| Compound | Symmetry | System | Functional | Result |
|---|---|---|---|---|
| orthorhombic calcium lead zirconium oxide (CaPb₁₅Zr₁₆O₄₈) | #44 | - | hybrid DFT (HSE06) | volume 14.4 Å³ per atom |
| monoclinic tantalum niobium carbide (TaNb₅C₆) | #12 | (131) facet | DFT (r2SCAN) | surface energy 1.59 J/m² |